Simulation summary

crystal & space group & system & expt. & method & remark & result \\
\hline
η-Nb3Ni2Si & - & - & - & DFT (PBEsol) & - & shear elastic modulus 62 GPa; elastic modulus (E) 168 GPa \\
La5O12W2 & C2/m & - & - & r2SCAN+U & the magnetic order is undecided & max. atomic moment 0.19 μ_B; net magnetization 0.04 T; energetic preference for ferromagnetism over the lowest-lying alternative ordering 0.0 meV per magnetic atom \\
C2PtW3 & P-6m2 & - & - & r2SCAN meta-GGA & - & formation energy -0.14 eV/atom \\
Cs3In6Rb3Sb4Te8 & P-1 & - & - & r2SCAN+rVV10 & - & formation energy -0.72 eV/atom \\
MnSn3O8 & Pmmm & - & - & r2SCAN+rVV10 & the magnetic order is undecided & max. atomic moment 2.58 μ_B; net magnetization 0.26 T; energetic preference for ferromagnetism over the lowest-lying alternative ordering 0.0 meV per magnetic atom \\
Ba3Cu6Mn4O8S6Sr3 & P1 & - & - & r2SCAN+U & - & max. atomic moment 3.93 μ_B; net magnetization 0.00 T; magnitude of the spin polarization at the Fermi level 4 %; energetic preference for ferromagnetism over the lowest-lying alternative ordering -25 meV per magnetic atom \\
PtY3 & Pnma & - & - & r2SCAN meta-GGA & - & theoretical density 6.83 g/cm^3; cohesive energy 5.27 eV/atom; density of states at the Fermi energy 0.981 per eV per atom \\
BaLa2OSeSn & P4/nmm & - & - & r2SCAN+rVV10 & - & incompressibility 57 GPa \\
WOTe7Cl5 & Pcca & - & - & r2SCAN+rVV10 & - & net magnetic moment μ 0.00 μB per atom \\
Pd3Te & I-4 & - & - & r2SCAN meta-GGA & - & cell volume per atom 17.4 A^3/atom \\
WIr & P4/mmm & (102) surface & - & r2SCAN meta-GGA & - & specific surface energy 3.50 J m-2 \\
Br4Cs2Mg & I4/mmm & - & - & r2SCAN meta-GGA & - & incompressibility 17 GPa \\
VW4 & I4/mmm & (105) surface & - & r2SCAN meta-GGA & - & specific surface energy 3.46 J m-2 \\
Cs4Ca3As2S2 & Cccm & (100) surface & - & r2SCAN+rVV10 & - & semi-local DFT ionization potential (IP) 2.58 eV; electron affinity χ from a semilocal functional 0.21 eV \\
nickel dichromate (NiCr2O7) & P2_1 & (001) surface & - & the study of adsorption in HSE06+D4 (starting from r2SCAN's structures) & - & E_ads of H2O (HSE06+D4) -1.00 eV \\
Au2Dy2Sn & P4_2/mnm & (101) surface & - & r2SCAN meta-GGA & - & r2SCAN E_ads(N2, molecular) -0.64 eV \\
Mn4O19Rh6 & P-1 & (012) surface, slab: large & - & RPBE & - & adsorption energy of OH calculated with the RPBE functional 0.52 eV; adsorption energy of OOH calculated with the RPBE functional 3.46 eV; RPBE adsorption energy difference (OH minus OOH) -2.94 eV \\
Be5S4Se & R3m & - & - & HSE06+D3 & - & net magnetic moment μ 0.00 μB per atom \\
Sn2As & R-3m & - & - & rev-vdW-DF2 & - & formation energy -0.02 eV/atom \\
Ag8Al6F32InTc & P-1 & (22-1) surface & - & r2SCAN meta-GGA & - & specific surface energy 0.51 J m-2 \\
Hf3N4 & R-3m & - & Hf3N4 (cubic Th3P4 type, I-43d): band gap = 1.8 eV (nearly direct; spectroscopy combined with theory, soft X-ray spectroscopy) & r2SCAN meta-GGA & - & calculated VBM–CBM gap 1.45 eV \\
NiAs-type CuSn & - & (11-21) surface & - & r2SCAN meta-GGA & - & specific surface energy 0.90 J m-2 \\
Be2GeP4Sn & P222_1 & - & - & r2SCAN+rVV10 & - & formation energy -0.31 eV/atom \\
AlMn2O6 & Cmmm & - & - & r2SCAN meta-GGA & - & incompressibility 234 GPa \\